Computed values

[HSE] tetragonal ordered Sn0.5Si2.5N4 (I-4, no. 82), in the GeSi5N8 lattice: theoretical minimum direct band gap = 5.428 eV
[HLE17] monoclinic HAlSeO5 (C2/c, no. 15): theoretical minimum direct band gap = 3.781 eV